Simulation summary

ScIrGa$_{2}$ (space group Cmcm) by DFT-PBEsol -> average volume per atom 16.4 Å^3/atom